Simulation summary

Na15Pb4 (I-43d)
functional: r2SCAN
minimum Na–Pb interatomic distance: 3.23 Å
minimum Na–Na interatomic distance: 3.33 Å

C22H18N4O4 (P-1)
functional: r²SCAN+rVV10
compression modulus: 18 GPa